First-principles data

Within Meep, on r²SCAN+U with the gap of HSE06, Bi2 O5 V1 (No. 40) is found to have a wire-grid polarisation extinction ratio for 365 nm light of 2.1 dB and a wire-grid transmittance T at λ = 365 nm of 92 %. Within an index that was given by hand, Hf<sub>3</sub>AlC<sub>2</sub> MAX phase (gap: HSE06, wavelength: 365, period: 100, width: 30, height: 150) (remark: with an index that was given by hand) is found to have a wire-grid polarisation extinction ratio for 365 nm light of 30.3 dB, a thin-film refractive index (n) at λ = 365 nm of 3.14 and an Im(ñ) of the film at 365 nm of 1.97. Within Meep, on r²SCAN+rVV10, Bi1 Mg1 Rh1 (No. 136) is found to have a wire-grid polarisation extinction ratio for 365 nm light of 27.2 dB and a wire-grid transmittance T at λ = 365 nm of 65 %. TiSe5 (Cmcm) was studied in Meep, on r²SCAN, where its wire-grid polarisation extinction ratio for 365 nm light equals 28.6 dB and its wire-grid transmittance T at λ = 365 nm equals 65 %. Within Meep, on r²SCAN, Ir1 Sn2 Th6 (No. 189) is found to have a wire-grid polarisation extinction ratio for 365 nm light of 26.4 dB and a wire-grid transmittance T at λ = 365 nm of 67 %. Within Meep, on r²SCAN, double perovskite LiLa<sub>2</sub>RuO<sub>6</sub> (gap: own, wavelength: 365, period: 100, width: 30, height: 150) is found to have a wire-grid polarisation extinction ratio for 365 nm light of 8.8 dB and a wire-grid transmittance T at λ = 365 nm of 75 %. Within Meep, on r²SCAN, Fe1 Pd7 (No. 139) is found to have a wire-grid polarisation extinction ratio for 365 nm light of 24.8 dB and a wire-grid transmittance T at λ = 365 nm of 69 %. Within Meep, on r²SCAN+U with the gap of HSE06, Cr1 Fe1 Mg1 O4 (No. 91) is found to have a wire-grid polarisation extinction ratio for 365 nm light of 1.3 dB and a wire-grid transmittance T at λ = 365 nm of 94 %.